Calculated properties

Compound  Space group  System  Method  Remark  Work function [eV]
Y3Rh2Sn  -  (101)-oriented film, with a thickness of about 10 Å, orientation given in the ordered crystal's own axes  mBEEF  -  3.26
Hf2ZrNi  Pnma  (001) surface, 8.6 Å film  r2SCAN meta-GGA  -  3.69
ScBi2SbSe6  -  Cl-on-Se substitution (site 2 of 6) in a sheet, 1/24 substitution  DFT (PBEsol)  doubtful  4.61
rhombohedral Ti2GaC  R3m  (11-20) facet, 9.1 Å slab  optB88-vdW  -  3.07
V3S2  -  Ti-on-vanadium substitution (13-fold site) in a sheet, x_Ti = 6.67%  r2SCAN meta-GGA  doubtful  4.34
tetragonal TiNbV  P4/nmm  (110) facet, 6.7 Å slab  r2SCAN+rVV10  -  4.69
orthorhombic Ir2Ni  Pnma  (001) facet, 15.8 Å slab  DFT-LDA  -  5.40
GaB2P2Sb  P3m1  (11-20) surface, 5.4 Å film  DFT (PBEsol)  -  5.02
cubic MgZrPdCu  F-43m  (110) facet, 6.8 Å slab  DFT (PBEsol)  -  3.84
monoclinic Ag2In5Sn  Cm  (010) facet, 4.8 Å slab  optB88-vdW  -  4.19
monoclinic Hf3WC4  C2/m  (010) facet, 6.4 Å slab  r2SCAN+SOC  -  3.69
tetragonal UIr2Ge2  P4/nmm  (100) facet, 4.1 Å slab  DFT (PBEsol)  not the ground state  3.75